TaWReS6, As incorporated on the S sublattice (As_S) (next to 1 Re and 2 W) in a sheet, sublattice concentration 1/30 by TM (remark: doubtful: it includes the strain energy of another functional's geometry) -> substitutional energy 2.00 eV
AgAl (R-3m), Ga incorporated on the Al sublattice (Ga_Al) (next to 3 Ag and 9 Al), sublattice concentration 1/16 by r2SCAN+SOC -> D(E) averaged from about 0.4 eV below to about 0.4 eV above EF 0.257 states/eV per atom